First-principles data

| formula | symmetry | system | theory | remark | result |
|---|---|---|---|---|---|
| fluorite-type PtSn₂ | - | (110) slab, 4.6 Å slab | r2SCAN+SOC | - | electronic density of states near the Fermi level (within about 0.2 eV) 0.592 states/eV per atom |
| orthorhombic MoNi₂Ru₃ | No. 38 | (010) slab, 6.7 Å slab | GGA-PBEsol | - | electronic density of states near the Fermi level (within about 0.2 eV) 1.415 states/eV per atom |
| rhombohedral CsF₆I | No. 148 | (112̄0) slab, 8.1 Å slab | AM05 | doubtful: it includes the strain energy of another functional's geometry | specific surface energy 0.14 J/m² |
| monoclinic Ca₅LaN₄ | No. 12 | (100) slab, 22.7 Å slab | r2SCAN+SOC | - | electronic density of states near the Fermi level (within about 0.2 eV) 0.293 states/eV per atom |
| orthorhombic AsIn₅PSb₃ | No. 44 | (010) slab, 6.7 Å slab | optPBE-vdW | doubtful: it includes the strain energy of another functional's geometry | specific surface energy 0.51 J/m² |
| monoclinic BiHf₉Si₅ | No. 12 | two widely spaced dopants | r²SCAN | - | electronic density of states near the Fermi level (within about 0.4 eV) 0.562 states/eV per atom; energy of the pair relative to the two isolated defects -0.119 eV |
| tetragonal MoTa₂ | No. 139 | - | r²SCAN | - | heat of formation -0.15 eV/atom |
| rhombohedral In₈SSe₇ | No. 160 | - | GW (G₀W₀@r2SCAN) | - | calculated Eg 1.41 eV |
| tetragonal Al₃CuPd₄ | No. 123 | - | HSE | - | calculated Eg 0.00 eV |
| cubic CaSnZn | No. 216 | neutral antisite Ca on the Sn sublattice, vs. pure elements, 24 atoms/cell | SevenNet-0 (machine-learned potential) | - | energy of formation 1.64 eV |
| tetragonal AuFeSc₂ | No. 123 | - | WC | - | electronic density of states near the Fermi level (within about 0.4 eV) 0.654 states/eV per atom |
| hexagonal B₈ScV₃ | No. 191 | neutral antisite vanadium on the Sc sublattice, 48-atom supercell | HSEsol | - | electronic density of states near the Fermi level (within about 0.4 eV) 0.280 states/eV per atom |
| orthorhombic BiSc₅Si₂ | No. 69 | neutral antisite Sc on the Bi sublattice, 32-atom supercell | GGA-PBEsol | - | electronic density of states near the Fermi level (within about 0.4 eV) 1.222 states/eV per atom |
| monoclinic AuCdKS₂ | No. 13 | (010) slab, 5.3 Å slab | r2SCAN+rVV10 | - | electron affinity (EA) 2.60 eV |
| Rh3Cu | I4/mmm | (100) surface, 3.7 Å film | optB88-vdW | doubtful: it includes the strain energy of another functional's geometry | specific surface energy 2.27 J/m² |
| orthorhombic C₂Ge₃Si₂Sn | No. 25 | - | HSE | doubtful: it includes the strain energy of another functional's geometry | heat of formation 0.60 eV/atom |